DFT results

[PET-OMat-S (machine-learned potential)] YB2C2 in P4/mbm, neutral C vacancy, 40-atom cell, from the pure elements: formation energy = 3.34 eV
[r2SCAN] (001) monoclinic TiGeSi surface in C2/c, 4.4 Å thick film: DOS near EF (about ±0.2 eV) = 0.595 states/eV per atom
[r2SCAN+rVV10] C, substitutional lithium dopant in a sheet, 2.08% Li doping (remark: doubtful: the moment doesn't fit the electron count, so bands are partly filled on this k-mesh): total spin magnetic moment of the cell = 2 μ_B, largest on-site spin moment = 0.238 μ_B
[r2SCAN+rVV10] Ba2ScGaO4F2 in I4/mmm: cell volume per atom = 13.5 Å^3/atom
[LDA] Cu3Au-type Ag3Au: DOS near EF (about ±0.4 eV) = 0.262 states/eV per atom, Voigt–Reuss–Hill shear modulus = 38.70 GPa, isotropic Young's modulus in the Voigt–Reuss–Hill (VRH) scheme = 107.0 GPa, ΔE_mix vs. Fm-3m Ag and Fm-3m Au = -46.65 meV per atom
[PBEsol+U] rhombohedral Na6CuAgO4 in R-3: calculated energy gap = 1.91 eV
[PBEsol] rhombohedral ScInO3 in R-3: a = 5.410 Å, lattice parameter c = 14.35 Å, calculated density = 5.691 g/cm3, average distance from each atom to its closest neighbor = 2.072 Å, average nearest-neighbor distance around In (CN = 6) = 2.195 Å
[PBE] orthorhombic Zr2TiGeO8 in Pmmm, lanthanum substitutional on zirconium (site 1 of 2), 25% La doping: calculated widest gap in the density of states around EF = 1.793 eV, calculated energy gap between occupied and unoccupied states = 0.000 eV
[vdW-DF-cx] alpha-SnS in Pnma, sheet, 3 layers: cleavage energy = 0.60 J/m²
[PET-OMat-S (machine-learned potential)] Ta7NbC2N2 in Pm: bulk modulus K = 243 GPa
[HSE03] monoclinic ScInAlN3 in Cc: calculated widest gap in the density of states around EF = 3.181 eV, calculated energy gap between occupied and unoccupied states = 3.181 eV
[BLYP] orthorhombic HfTi3O8 in C222, sulfur substitutional on oxygen (site 1 of 3), on 1 of 24 sublattice sites (remark: doubtful: it includes the strain energy of another functional's geometry): energy of substitution = 4.17 eV
[MEAM (force field)] (110) B2 TiCo surface, 10.5 Å thick film: surface energy σ = 2.80 J/m²
[PBEsol] FeCu4Al5 in C2/m, (010) surface, 8.0 Å film: average distance from each atom to its closest neighbor = 2.449 Å, film thickness t from the outermost nuclear positions = 6.175 Å, shortest interatomic contact = 2.411 Å
[MACE-MPA-0 (machine-learned potential)] tetragonal GeSi3 in P-4m2, antimony substitutional on germanium, on 1 of 8 sublattice sites: energy of substitution = 0.56 eV
[PBE] monoclinic Ge2Si4C in Cm, cobalt substitutional on silicon (site 1 of 8), on 1 of 16 sublattice sites (remark: doubtful: it includes the strain energy of another functional's geometry): energy of substitution = 0.86 eV